Computed values

* Al2PSb in R3m, +1.6% biaxial strain in the (0001) plane: PET-MAD-S 1.6 (machine-learned potential) (remark: without LO-TO splitting) highest zone-center phonon 403 cm⁻¹
* rhombohedral Mg2CdZn2O5 in R3m, rhombohedral, uniaxial strain ε = -3% along [0001]: mBJ electron effective mass 0.49 electron masses
* tetragonal antimony trioxide in P4_2/mcm, tetragonal: r²SCAN (remark: doubtful) density of states within about 0.2 eV of the Fermi level 0.058 states/eV per atom
* tetragonal Sr2NbTiO6 in P4/mmm, tetragonal, at p = 3 GPa: GGA-PBEsol density of states within about 0.2 eV of the Fermi level 0.203 states/eV per atom